DFT results

Na₄RaP₂ [R3̄m], uniaxial ε_[11̄00] = -3%, ε_⊥ = 0 | DFT-PBEsol (remark: without LO-TO splitting) | maximum zone-center phonon frequency (no LO-TO splitting): 261 cm⁻¹
NbWB [Cmcm] | DFT-PBEsol | ΔE_f: -0.55 eV/atom
ScPtZn₂ [Fm3̄m] | optB88-vdW | computed band gap: 0.00 eV
Ga₂N [I4₁/amd] | DFT (r2SCAN) (remark: without LO-TO splitting) | maximum zone-center phonon frequency (no LO-TO splitting): 612 cm⁻¹
AgInTe₂ [I4̄2m], biaxially strained by +1% in the (110) plane | DD-r²SCANH | computed band gap: 1.90 eV; vs measured: unstrained AgInTe2 (I-42d): band gap = 0.93 eV
Sr2Ni2Ru2Si3Ge [C2] | r²SCAN-L | computed band gap: 0.00 eV
HfCo₂Ga [Fm3̄m], uniaxially strained by -1% along [111] | DFT (r2SCAN) | computed band gap: 0.00 eV
WTaRh₆ [P6̄m2] | vdW-DF2 | electronic density of states near the Fermi level (within about 0.2 eV): 0.701 states/eV per atom
NaSbTe₂ [R3m] | DFT (r2SCAN) | ΔE_f: -0.52 eV/atom
RbCrS2 [R3m] | PBEsol+SOC | magnetic moment: 0.75 μB per atom
K₃BiTe₄ [I4̄3m] | DFT (r2SCAN) | lowest zone-center optical phonon frequency (negative if imaginary): 31.67 cm⁻¹
Hf₂Zr₂CN₃ [P3m1] | DFT-PBEsol (remark: without LO-TO splitting) | maximum zone-center phonon frequency (no LO-TO splitting): 690 cm⁻¹
ordered CaSe₀.₈Te₀.₂ [Immm] | DFT-PBEsol | computed band gap: 1.57 eV
MnWB₄ [Immm] | DFT-PBEsol (remark: doubtful) | lowest zone-center optical phonon frequency (negative if imaginary): -48.65 cm⁻¹
TiPt₂Cu [I4/mmm] | PET-OMAD-S (machine-learned potential) (remark: without LO-TO splitting) | maximum zone-center phonon frequency (no LO-TO splitting): 237 cm⁻¹
YTaN₂ [P6₃/mmc] | MS-B86bl | ΔE_f: -1.33 eV/atom
Ag₂ZnSnS₄ [I4̄] | AM05 | ΔE_f: -0.35 eV/atom
L12 MnNi₃, uniaxially strained by -1% along [001] | DFT (LDA) | electronic density of states near the Fermi level (within about 0.2 eV): 1.319 states/eV per atom | mean carrier speed at the Fermi energy: 2.137 10⁵ m/s | near-E_F spin polarization: 17.37 % | maximum spin magnetic moment on a single atom: 3.041 μ_B; vs measured: unstrained MnNi3 (Pm-3m): ordered moment = 3.18 μB (for Mn, ordered alloy, average Mn moment)
NbWSe₄ [P2/m] | hybrid DFT (HSE06) | electronic density of states near the Fermi level (within about 0.2 eV): 0.374 states/eV per atom
Sc₂S₂Te [Immm] | DFT-PBEsol | direction-averaged hole mass m_h (harmonic mean): 0.248 m_e | G_VRH: 32.43 GPa | E_VRH: 81.00 GPa | isotropic Poisson ratio (VRH): 0.249 | longitudinal acoustic velocity (polycrystalline average): 4.996 km/s
Mo₃Ru₅ [P6̄m2] | PET-OMAD-S (machine-learned potential) | compression modulus: 296 GPa
KLuO₂ [R3̄m] | DFT-PBEsol | computed minimum direct band gap: 3.647 eV
RhCo7 [Fm-3m] | DFT (r2SCAN) | cell volume per atom: 11.4 Å^3/atom
Zr2CrMn2Fe [C2/m] | DFT (r2SCAN) (remark: doubtful) | magnetic moment: 0.66 μB per atom